Simulation summary

Task: estimate the transition-state theory on rev-vdW-DF2//r2SCAN+rVV10 result for the reaction H2(g) + F* → H* + HF(g) (exchange with a surface group; the two bonds swap partners) at a surface Si atom on F-covered Si(001)-2×1 (2.36 nm² cell) (remark: not checked against measurements).
Answer: common logarithm of the barrier-crossing frequency per free site, in s⁻¹, from the gas at 1 Torr and 400 °C -10.4, common logarithm of the barrier-crossing frequency per free site, in s⁻¹, from the gas at 1 Torr and 600 °C -7.1, common logarithm of the barrier-crossing frequency per free site, in s⁻¹, from the gas at 1 Torr and 800 °C -4.9 and common logarithm of the barrier-crossing frequency per free site, in s⁻¹, from the gas at 1 Torr and 1000 °C -3.5

Q: What does transition-state theory on HSE06-D3(BJ)//r2SCAN+rVV10 with a CCSD(T) cluster correction give for the etch step (*CH2)SiF2(CH3) + HCl(g) → *CH3 + SiClF2(CH3)(g) (HCl breaking the last Si-C back bond) on hydroxylated α-cristobalite SiO<sub>2</sub>(101) (4.9 OH/nm², single silanols) (lateral cell size: 1.63 nm²) (remark: r2SCAN+rVV10 missed its lab check on barriers)?
A: The log10 of the elementary-step rate per free surface site in s⁻¹ from the gas at p = 1 Torr and T = 25 °C is -25.9, the log10 of the elementary-step rate per free surface site in s⁻¹ from the gas at p = 1 Torr and T = 250 °C is -13.7, the log10 of the elementary-step rate per free surface site in s⁻¹ from the gas at p = 1 Torr and T = 600 °C is -7.2, the log₁₀[k(25 °C)/s⁻¹] for reaction from the adsorbed complex is -23.1, the log₁₀[k(250 °C)/s⁻¹] for reaction from the adsorbed complex is -7.9 and the log₁₀[k(600 °C)/s⁻¹] for reaction from the adsorbed complex is 0.1.

Task: estimate the transition-state theory on ωB97M-V//r2SCAN+rVV10 result for the reaction N2(g) → N2* (addition to dangling bonds; one N atom bonds to each site) at an atom of a step's edge and a top atom bonded to it (bare C and bare Si) on otherwise H-covered 4H-SiC(0001) with bilayer steps (2.62 nm² cell) (remark: r2SCAN+rVV10 missed its lab check on barriers).
Answer: common logarithm of the barrier-crossing frequency per free site, in s⁻¹, from the gas at 1 Torr and 1100 °C -3.1, common logarithm of the barrier-crossing frequency per free site, in s⁻¹, from the gas at 1 Torr and 1350 °C -2.3 and common logarithm of the barrier-crossing frequency per free site, in s⁻¹, from the gas at 1 Torr and 1600 °C -1.7

Task: estimate the transition-state theory on r2SCAN+rVV10 result for the reaction GeH4(g) → GeH3* + H* (dissociative adsorption; GeH3 goes to the Ge atom and H to the Si atom) at the two atoms of one dimer (bare Si and bare Ge) on otherwise H-covered Si(001)-2×1 (2.36 nm² cell) (remark: this method missed its lab check on barriers).
Answer: common logarithm of the barrier-crossing frequency per free site, in s⁻¹, from the gas at 1 Torr and 400 °C 2.6, common logarithm of the barrier-crossing frequency per free site, in s⁻¹, from the gas at 1 Torr and 600 °C 2.7, common logarithm of the barrier-crossing frequency per free site, in s⁻¹, from the gas at 1 Torr and 800 °C 2.9, common logarithm of the barrier-crossing frequency per free site, in s⁻¹, from the gas at 1 Torr and 1000 °C 3.0, lg(k/s⁻¹), adsorbed state → TS, at 400 °C 9.6 and lg(k/s⁻¹), adsorbed state → TS, at 600 °C 10.2

Q: What does transition-state theory on ωB97M-V//r2SCAN+rVV10 give for the etch step (*N)SiF3 + H2O(g) → *NH + SiF3(OH)(g) (H2O breaking the last Si-N back bond; once the site has reacted with 2 HF; the site also has a dative bond) on NH<sub>2</sub>/NH-terminated β-Si<sub>3</sub>N<sub>4</sub>(0001) (6.0 and 6.0 nm⁻², respectively) (in-plane supercell area: 1.50 nm2) (remark: r2SCAN+rVV10 missed its lab check on barriers; the reference surface relaxed to a lower form)?
A: The log10 of the gas-surface reaction rate per open site in s⁻¹ at 1 Torr and 25 °C, gas phase as the initial state is -10.1, the log10 of the gas-surface reaction rate per open site in s⁻¹ at 1 Torr and 250 °C, gas phase as the initial state is -5.2, the log10 of the gas-surface reaction rate per open site in s⁻¹ at 1 Torr and 600 °C, gas phase as the initial state is -2.5, the log10 of the rate coefficient in s⁻¹ for crossing the activation barrier from the adsorbed state, 25 °C is -7.3, the log10 of the rate coefficient in s⁻¹ for crossing the activation barrier from the adsorbed state, 250 °C is 0.8 and the log10 of the rate coefficient in s⁻¹ for crossing the activation barrier from the adsorbed state, 600 °C is 5.1.

Q: What does transition-state theory on r2SCAN+rVV10 give for the etch step (*Ge)2GeF2 + HF(g) → (*Ge)GeF3 + *GeH (HF breaking the Ge-Ge back bond; once the site has reacted with 1 HF) on Ge(100)(2×1) with two H atoms per dimer (one on each Ge) (lateral cell size: 1.28 nm²) (remark: this method missed its lab check on barriers)?
A: The log10 of the elementary-step rate per free surface site in s⁻¹ from the gas at p = 1 Torr and T = 25 °C is -18.2, the log10 of the elementary-step rate per free surface site in s⁻¹ from the gas at p = 1 Torr and T = 250 °C is -9.0, the log10 of the elementary-step rate per free surface site in s⁻¹ from the gas at p = 1 Torr and T = 600 °C is -4.0, the log₁₀[k(25 °C)/s⁻¹] for reaction from the adsorbed complex is -16.1, the log₁₀[k(250 °C)/s⁻¹] for reaction from the adsorbed complex is -3.7 and the log₁₀[k(600 °C)/s⁻¹] for reaction from the adsorbed complex is 2.9.

Q: What does transition-state theory on r2SCAN+rVV10 give for the reaction Si2H6(g) → Si2H5* + H* (dissociative adsorption) at the two atoms of one dimer (bare Si and bare Si) on clean Si(001)-2×1, with one Sn atom just under the site (2.36 nm² cell) (remark: this method missed its lab check on barriers)?
A: The common logarithm of the barrier-crossing frequency per free site, in s⁻¹, from the gas at 1 Torr and 400 °C is 4.2, the common logarithm of the barrier-crossing frequency per free site, in s⁻¹, from the gas at 1 Torr and 600 °C is 3.7, the common logarithm of the barrier-crossing frequency per free site, in s⁻¹, from the gas at 1 Torr and 800 °C is 3.4, the common logarithm of the barrier-crossing frequency per free site, in s⁻¹, from the gas at 1 Torr and 1000 °C is 3.2, the lg(k/s⁻¹), adsorbed state → TS, at 400 °C is 10.9 and the lg(k/s⁻¹), adsorbed state → TS, at 600 °C is 11.2.

Task: estimate the transition-state theory on RPBE//r2SCAN+rVV10 result for the etch step *AsH + HF(g) → F (on 1 Ga) + *AsH-H (HF splitting its H-F bond) on GaAs(110), with one OH on each top Ga and one H on each top As (1.35 nm² cell) (remark: not checked against measurements; a higher saddle may lie on the way; the surface is metastable, as it has a lower form).
Answer: log10 of the gas-surface reaction rate per open site in s⁻¹ at 1 Torr and 250 °C, gas phase as the initial state -11.2, log10 of the gas-surface reaction rate per open site in s⁻¹ at 1 Torr and 600 °C, gas phase as the initial state -5.9, log10 of the rate coefficient in s⁻¹ for crossing the activation barrier from the adsorbed state, 25 °C -18.9, log10 of the rate coefficient in s⁻¹ for crossing the activation barrier from the adsorbed state, 250 °C -5.6 and log10 of the rate coefficient in s⁻¹ for crossing the activation barrier from the adsorbed state, 600 °C 1.5